First-principles data

* BCl3 + SiCl2 → BCl2SiCl3 (insertion, gas phase): ωB97X-D3(BJ) net atomic charge of B in the product from Hirshfeld population analysis 0.06 e, net atomic charge of Si in the product from Hirshfeld population analysis 0.27 e